Computed values

r²SCAN predicts that SrAgAuAl2 (space group Imm2) has a shear modulus of 21.2 GPa, a Young's modulus E of 57.7 GPa, a ν of 0.36, a mass per unit volume of 6.71 g/cm3, a bulk modulus of elasticity of 68.8 GPa and a Ranganathan–Ostoja-Starzewski anisotropy index of 0.97.
r²SCAN gives BaHfN2 (space group P4/nmm) a compression modulus of 112 GPa.